Computed values

oxygen interstitial close to the SiO2/Si3N4 interface, within amorphous Si3N4, 2.4 Å off interface 1, attached to 2 Si in charge state q = 0, to 2 Si in charge state q = -2 / TASK (remark: one site in one model; shallow levels aren't counted) / energetically favored charge state with the Fermi level at the top of the valence band of amorphous Si3N4: 0.00 e / stable charge state at the CBM of amorphous Si3N4: -2 e